First-principles data

Formula	System	Functional	Remark	Quadrupole coupling C_Q of ⁶⁷Zn [MHz]	Field-gradient asymmetry η
amorphous phase of InGaZnO4 (3 K/ps quench)	Zn atom (bonded to 4 O; to 5 O without the defect; 2.45 Å from the defect) at interstitial H (charge -1; as H on metal; nearest metals In at 1.7 Å, Zn at 2.5 Å, Ga at 2.7 Å, Ga at 2.7 Å and Ga at 3.6 Å)	DFT (r2SCAN)	such values missed their lab check; a learned potential made the glass; usually not the lowest form at this charge; includes a lasting rearrangement of the glass	29.8	0.32